DFT results

Calculations on CrFe8Ge3 (chromium iron germanide) (space group P-1, #2) (middle pair) with PBEsol yield a minimum Cr–Cr separation of 3.504 angstrom.

With r2SCAN, we obtain for intermetallic Ni8CrIn7 (space group Fd-3m, #227) (far pair) a minimum Cr–Cr separation of 5.359 angstrom.